Calculated properties

AlLi₅Cl₈ in Cmmm, no. 65 / DFT (r2SCAN) / a-axis hole effective mass 2.1 m₀ / m_h* (∥ b) 4.2 m₀ / hole mass parallel to the c-axis 5.6 m₀
Au₃Pd₄V₂ in C2/m, no. 12 / DFT (r2SCAN) / magnetic moment per atom 0.00 μ_B/atom